r²SCAN+U+rVV10 predicts that tetragonal cesium potassium manganese chloride (Cs$_{2}$KMnCl$_{6}$) in I4/mmm, no. 139 has a saturation magnetic polarisation J$_{s}$ of 0.15 T. r²SCAN+U predicts that triclinic magnesium iron oxide (MgFe$_{11}$O$_{18}$) in P1, no. 1 has a saturation magnetic polarisation J$_{s}$ of 0.15 T.